r2SCAN+rVV10 shifted to the HSE06 gap run on C20H10CoN12 (P-1) finished: lowest photon energy with direct absorption coefficient α_dir ≥ 1 μm⁻¹ = 4.05 eV, calculated absorption threshold measured from the band-gap energy = 0.52 eV, lowest photon energy with direct absorption coefficient α_dir ≥ 10 μm⁻¹ = 4.23 eV, direct-transition absorption coefficient α(589 nm) = 0.00 per μm, limiting efficiency of a 0.5-micrometre-thick solar cell based on the direct absorption spectrum = 0.1 %
r2SCAN shifted to the HSE06 gap run on strontium zinc palladium fluoride (SrZnPdF6) (P312) finished: lowest photon energy with direct absorption coefficient α_dir ≥ 1 μm⁻¹ = 4.73 eV, calculated absorption threshold measured from the band-gap energy = 0.58 eV, lowest photon energy with direct absorption coefficient α_dir ≥ 10 μm⁻¹ = 5.96 eV, direct-transition absorption coefficient α(589 nm) = 0.00 per μm, limiting efficiency of a 0.5-micrometre-thick solar cell based on the direct absorption spectrum = 0.0 %
r2SCAN shifted to the HSE06 gap run on Na2PtRh2O6 (C2/m) finished: lowest photon energy with direct absorption coefficient α_dir ≥ 1 μm⁻¹ = 3.20 eV, calculated absorption threshold measured from the band-gap energy = 0.20 eV, lowest photon energy with direct absorption coefficient α_dir ≥ 10 μm⁻¹ = 3.54 eV, direct-transition absorption coefficient α(589 nm) = 0.00 per μm, limiting efficiency of a 0.5-micrometre-thick solar cell based on the direct absorption spectrum = 2.5 %
r2SCAN shifted to the HSE06 gap run on Ca3B2N4 (Cmce) finished: lowest photon energy with direct absorption coefficient α_dir ≥ 1 μm⁻¹ = 4.46 eV, calculated absorption threshold measured from the band-gap energy = 0.81 eV, lowest photon energy with direct absorption coefficient α_dir ≥ 10 μm⁻¹ = 4.98 eV, direct-transition absorption coefficient α(589 nm) = 0.00 per μm, limiting efficiency of a 0.5-micrometre-thick solar cell based on the direct absorption spectrum = 0.0 %
r2SCAN+rVV10 shifted to the HSE06 gap run on C13H14N2 (P-1) finished: lowest photon energy with direct absorption coefficient α_dir ≥ 1 μm⁻¹ = 3.88 eV, calculated absorption threshold measured from the band-gap energy = 0.00 eV, lowest photon energy with direct absorption coefficient α_dir ≥ 10 μm⁻¹ = 4.12 eV, direct-transition absorption coefficient α(589 nm) = 0.00 per μm, limiting efficiency of a 0.5-micrometre-thick solar cell based on the direct absorption spectrum = 0.1 %
r2SCAN+rVV10 shifted to the HSE06 gap run on C13H10NO2P (C2) finished: lowest photon energy with direct absorption coefficient α_dir ≥ 1 μm⁻¹ = 4.46 eV, calculated absorption threshold measured from the band-gap energy = 0.08 eV, lowest photon energy with direct absorption coefficient α_dir ≥ 10 μm⁻¹ = 4.84 eV, direct-transition absorption coefficient α(589 nm) = 0.00 per μm, limiting efficiency of a 0.5-micrometre-thick solar cell based on the direct absorption spectrum = 0.0 %
r2SCAN shifted to the HSE06 gap run on CaSi(PO4)2 (P-3) finished: lowest photon energy with direct absorption coefficient α_dir ≥ 1 μm⁻¹ = 8.36 eV, calculated absorption threshold measured from the band-gap energy = 0.46 eV, lowest photon energy with direct absorption coefficient α_dir ≥ 10 μm⁻¹ = 8.63 eV, direct-transition absorption coefficient α(589 nm) = 0.00 per μm, limiting efficiency of a 0.5-micrometre-thick solar cell based on the direct absorption spectrum = 0.0 %
r2SCAN shifted to the HSE06 gap run on Na3ScSi2O7 (Pnma) finished: lowest photon energy with direct absorption coefficient α_dir ≥ 1 μm⁻¹ = 6.39 eV, calculated absorption threshold measured from the band-gap energy = 0.89 eV, lowest photon energy with direct absorption coefficient α_dir ≥ 10 μm⁻¹ = 6.86 eV, direct-transition absorption coefficient α(589 nm) = 0.00 per μm, limiting efficiency of a 0.5-micrometre-thick solar cell based on the direct absorption spectrum = 0.0 %
r2SCAN shifted to the HSE06 gap run on PbSb2O6-type strontium metaantimonate finished: lowest photon energy with direct absorption coefficient α_dir ≥ 1 μm⁻¹ = 5.21 eV, calculated absorption threshold measured from the band-gap energy = 0.38 eV, lowest photon energy with direct absorption coefficient α_dir ≥ 10 μm⁻¹ = 5.71 eV, direct-transition absorption coefficient α(589 nm) = 0.00 per μm, limiting efficiency of a 0.5-micrometre-thick solar cell based on the direct absorption spectrum = 0.0 %
r2SCAN+rVV10 shifted to the HSE06 gap run on C12H16N4O6S (P21) finished: lowest photon energy with direct absorption coefficient α_dir ≥ 1 μm⁻¹ = 4.37 eV, calculated absorption threshold measured from the band-gap energy = 0.03 eV, lowest photon energy with direct absorption coefficient α_dir ≥ 10 μm⁻¹ = 4.37 eV, direct-transition absorption coefficient α(589 nm) = 0.00 per μm, limiting efficiency of a 0.5-micrometre-thick solar cell based on the direct absorption spectrum = 0.0 %
r2SCAN shifted to the HSE06 gap run on cesium silver scandium fluoride (Cs2AgSc3F12) (R-3m) finished: lowest photon energy with direct absorption coefficient α_dir ≥ 1 μm⁻¹ = 6.11 eV, calculated absorption threshold measured from the band-gap energy = 0.59 eV, lowest photon energy with direct absorption coefficient α_dir ≥ 10 μm⁻¹ = 8.79 eV, direct-transition absorption coefficient α(589 nm) = 0.00 per μm, limiting efficiency of a 0.5-micrometre-thick solar cell based on the direct absorption spectrum = 0.0 %
r2SCAN+rVV10 shifted to the HSE06 gap run on potassium calcium bromide (KCa2Br5) (Immm) finished: lowest photon energy with direct absorption coefficient α_dir ≥ 1 μm⁻¹ = 5.19 eV, calculated absorption threshold measured from the band-gap energy = 0.26 eV, lowest photon energy with direct absorption coefficient α_dir ≥ 10 μm⁻¹ = 5.65 eV, direct-transition absorption coefficient α(589 nm) = 0.00 per μm, limiting efficiency of a 0.5-micrometre-thick solar cell based on the direct absorption spectrum = 0.0 %
r2SCAN+U+rVV10 shifted to the HSE06 gap run on Li2Co(CO3)2·4H2O (C2/c) finished: lowest photon energy with direct absorption coefficient α_dir ≥ 1 μm⁻¹ = 5.27 eV, calculated absorption threshold measured from the band-gap energy = 0.13 eV, lowest photon energy with direct absorption coefficient α_dir ≥ 10 μm⁻¹ = 6.85 eV, direct-transition absorption coefficient α(589 nm) = 0.00 per μm, limiting efficiency of a 0.5-micrometre-thick solar cell based on the direct absorption spectrum = 0.0 %
r2SCAN+rVV10 shifted to the HSE06 gap run on cesium rubidium sodium bromide (Cs4Rb3NaBr8) (R-3m) finished: lowest photon energy with direct absorption coefficient α_dir ≥ 1 μm⁻¹ = 5.39 eV, calculated absorption threshold measured from the band-gap energy = 0.03 eV, lowest photon energy with direct absorption coefficient α_dir ≥ 10 μm⁻¹ = 6.19 eV, direct-transition absorption coefficient α(589 nm) = 0.00 per μm, limiting efficiency of a 0.5-micrometre-thick solar cell based on the direct absorption spectrum = 0.0 %
r2SCAN shifted to the HSE06 gap run on Eu5SiO4Cl6 (C2/c) finished: lowest photon energy with direct absorption coefficient α_dir ≥ 1 μm⁻¹ = 3.48 eV, calculated absorption threshold measured from the band-gap energy = 0.36 eV, lowest photon energy with direct absorption coefficient α_dir ≥ 10 μm⁻¹ = 3.68 eV, direct-transition absorption coefficient α(589 nm) = 0.00 per μm, limiting efficiency of a 0.5-micrometre-thick solar cell based on the direct absorption spectrum = 1.4 %
r2SCAN+rVV10 shifted to the HSE06 gap run on C9H11BrN2O3 (P-1) finished: lowest photon energy with direct absorption coefficient α_dir ≥ 1 μm⁻¹ = 4.29 eV, calculated absorption threshold measured from the band-gap energy = 0.04 eV, lowest photon energy with direct absorption coefficient α_dir ≥ 10 μm⁻¹ = 4.30 eV, direct-transition absorption coefficient α(589 nm) = 0.00 per μm, limiting efficiency of a 0.5-micrometre-thick solar cell based on the direct absorption spectrum = 0.0 %
r2SCAN+rVV10 shifted to the HSE06 gap run on C22H32N2O11 (P1) finished: lowest photon energy with direct absorption coefficient α_dir ≥ 1 μm⁻¹ = 5.58 eV, calculated absorption threshold measured from the band-gap energy = 0.07 eV, lowest photon energy with direct absorption coefficient α_dir ≥ 10 μm⁻¹ = 5.60 eV, direct-transition absorption coefficient α(589 nm) = 0.00 per μm, limiting efficiency of a 0.5-micrometre-thick solar cell based on the direct absorption spectrum = 0.0 %
r2SCAN+rVV10 shifted to the HSE06 gap run on rubidium magnesium chloride (Rb2MgCl4) (I4/mmm) finished: lowest photon energy with direct absorption coefficient α_dir ≥ 1 μm⁻¹ = 6.60 eV, calculated absorption threshold measured from the band-gap energy = 0.24 eV, lowest photon energy with direct absorption coefficient α_dir ≥ 10 μm⁻¹ = 7.27 eV, direct-transition absorption coefficient α(589 nm) = 0.00 per μm, limiting efficiency of a 0.5-micrometre-thick solar cell based on the direct absorption spectrum = 0.0 %
r2SCAN shifted to the HSE06 gap run on lead plutonium vanadium oxide (PbPuV2O8) (C2/m) finished: lowest photon energy with direct absorption coefficient α_dir ≥ 1 μm⁻¹ = 2.88 eV, calculated absorption threshold measured from the band-gap energy = 0.08 eV, lowest photon energy with direct absorption coefficient α_dir ≥ 10 μm⁻¹ = 4.61 eV, direct-transition absorption coefficient α(589 nm) = 0.00 per μm, limiting efficiency of a 0.5-micrometre-thick solar cell based on the direct absorption spectrum = 4.3 %
r2SCAN shifted to the HSE06 gap run on SmCoH6 (R-3m) (remark: 4f levels left out) finished: lowest photon energy with direct absorption coefficient α_dir ≥ 1 μm⁻¹ = 3.57 eV, calculated absorption threshold measured from the band-gap energy = 0.97 eV, lowest photon energy with direct absorption coefficient α_dir ≥ 10 μm⁻¹ = 3.92 eV, direct-transition absorption coefficient α(589 nm) = 0.00 per μm, limiting efficiency of a 0.5-micrometre-thick solar cell based on the direct absorption spectrum = 0.7 %
r2SCAN shifted to the HSE06 gap run on BaCa(SeO4)2 (R-3) finished: lowest photon energy with direct absorption coefficient α_dir ≥ 1 μm⁻¹ = 6.62 eV, calculated absorption threshold measured from the band-gap energy = 0.53 eV, lowest photon energy with direct absorption coefficient α_dir ≥ 10 μm⁻¹ = 7.07 eV, direct-transition absorption coefficient α(589 nm) = 0.00 per μm, limiting efficiency of a 0.5-micrometre-thick solar cell based on the direct absorption spectrum = 0.0 %
r2SCAN+rVV10 shifted to the HSE06 gap run on K6AtCl5 (C2/m) finished: lowest photon energy with direct absorption coefficient α_dir ≥ 1 μm⁻¹ = 5.24 eV, calculated absorption threshold measured from the band-gap energy = 0.09 eV, lowest photon energy with direct absorption coefficient α_dir ≥ 10 μm⁻¹ = 6.47 eV, direct-transition absorption coefficient α(589 nm) = 0.00 per μm, limiting efficiency of a 0.5-micrometre-thick solar cell based on the direct absorption spectrum = 0.0 %
r2SCAN shifted to the HSE06 gap run on KCe(CO3)(PO4) (P2_1) finished: lowest photon energy with direct absorption coefficient α_dir ≥ 1 μm⁻¹ = 2.86 eV, calculated absorption threshold measured from the band-gap energy = 0.05 eV, lowest photon energy with direct absorption coefficient α_dir ≥ 10 μm⁻¹ = 3.46 eV, direct-transition absorption coefficient α(589 nm) = 0.00 per μm, limiting efficiency of a 0.5-micrometre-thick solar cell based on the direct absorption spectrum = 5.5 %
r2SCAN shifted to the HSE06 gap run on Ca2MgWN4 (Pmn21) finished: lowest photon energy with direct absorption coefficient α_dir ≥ 1 μm⁻¹ = 4.00 eV, calculated absorption threshold measured from the band-gap energy = 0.31 eV, lowest photon energy with direct absorption coefficient α_dir ≥ 10 μm⁻¹ = 4.49 eV, direct-transition absorption coefficient α(589 nm) = 0.00 per μm, limiting efficiency of a 0.5-micrometre-thick solar cell based on the direct absorption spectrum = 0.0 %
r2SCAN+rVV10 shifted to the HSE06 gap run on C12H15BrN2O2 (P2_1/m) finished: lowest photon energy with direct absorption coefficient α_dir ≥ 1 μm⁻¹ = 4.18 eV, calculated absorption threshold measured from the band-gap energy = 0.00 eV, lowest photon energy with direct absorption coefficient α_dir ≥ 10 μm⁻¹ = 4.19 eV, direct-transition absorption coefficient α(589 nm) = 0.00 per μm, limiting efficiency of a 0.5-micrometre-thick solar cell based on the direct absorption spectrum = 0.0 %
r2SCAN shifted to the HSE06 gap run on sodium lanthanum iridium hydride (Na2LaIrH8) (P-3m1) finished: lowest photon energy with direct absorption coefficient α_dir ≥ 1 μm⁻¹ = 2.98 eV, calculated absorption threshold measured from the band-gap energy = 0.09 eV, lowest photon energy with direct absorption coefficient α_dir ≥ 10 μm⁻¹ = 3.02 eV, direct-transition absorption coefficient α(589 nm) = 0.00 per μm, limiting efficiency of a 0.5-micrometre-thick solar cell based on the direct absorption spectrum = 4.7 %
r2SCAN+U+rVV10 shifted to the HSE06 gap run on rubidium cobalt rhodium chloride (RbCo2RhCl8) (R-3) finished: lowest photon energy with direct absorption coefficient α_dir ≥ 1 μm⁻¹ = 3.02 eV, calculated absorption threshold measured from the band-gap energy = 0.02 eV, lowest photon energy with direct absorption coefficient α_dir ≥ 10 μm⁻¹ = 3.25 eV, direct-transition absorption coefficient α(589 nm) = 0.00 per μm, limiting efficiency of a 0.5-micrometre-thick solar cell based on the direct absorption spectrum = 4.3 %
r2SCAN+rVV10 shifted to the HSE06 gap run on C7H5NdO7S (P-1) (remark: 4f levels left out) finished: lowest photon energy with direct absorption coefficient α_dir ≥ 1 μm⁻¹ = 4.41 eV, calculated absorption threshold measured from the band-gap energy = 0.02 eV, lowest photon energy with direct absorption coefficient α_dir ≥ 10 μm⁻¹ = 4.46 eV, direct-transition absorption coefficient α(589 nm) = 0.00 per μm, limiting efficiency of a 0.5-micrometre-thick solar cell based on the direct absorption spectrum = 0.0 %
r2SCAN+U+rVV10 shifted to the HSE06 gap run on ordered MnI1.5Br0.5 (P3m1) finished: lowest photon energy with direct absorption coefficient α_dir ≥ 1 μm⁻¹ = 3.99 eV, calculated absorption threshold measured from the band-gap energy = 0.86 eV, lowest photon energy with direct absorption coefficient α_dir ≥ 10 μm⁻¹ = 4.42 eV, direct-transition absorption coefficient α(589 nm) = 0.00 per μm, limiting efficiency of a 0.5-micrometre-thick solar cell based on the direct absorption spectrum = 0.1 %
r2SCAN+rVV10 shifted to the HSE06 gap run on sodium lithium plutonium chloride (Na2LiPuCl6) (R3) finished: lowest photon energy with direct absorption coefficient α_dir ≥ 1 μm⁻¹ = 6.03 eV, calculated absorption threshold measured from the band-gap energy = 2.33 eV, lowest photon energy with direct absorption coefficient α_dir ≥ 10 μm⁻¹ = 6.28 eV, direct-transition absorption coefficient α(589 nm) = 0.00 per μm, limiting efficiency of a 0.5-micrometre-thick solar cell based on the direct absorption spectrum = 0.1 %
r2SCAN+U shifted to the HSE06 gap run on CaLaCrVO6 (Pc) finished: lowest photon energy with direct absorption coefficient α_dir ≥ 1 μm⁻¹ = 2.83 eV, calculated absorption threshold measured from the band-gap energy = 0.07 eV, lowest photon energy with direct absorption coefficient α_dir ≥ 10 μm⁻¹ = 3.45 eV, direct-transition absorption coefficient α(589 nm) = 0.00 per μm, limiting efficiency of a 0.5-micrometre-thick solar cell based on the direct absorption spectrum = 5.2 %
r2SCAN+U shifted to the HSE06 gap run on rubidium barium uranium oxide (RbBaUO4) (I4mm) finished: lowest photon energy with direct absorption coefficient α_dir ≥ 1 μm⁻¹ = 5.19 eV, calculated absorption threshold measured from the band-gap energy = 1.53 eV, lowest photon energy with direct absorption coefficient α_dir ≥ 10 μm⁻¹ = 5.60 eV, direct-transition absorption coefficient α(589 nm) = 0.00 per μm, limiting efficiency of a 0.5-micrometre-thick solar cell based on the direct absorption spectrum = 0.1 %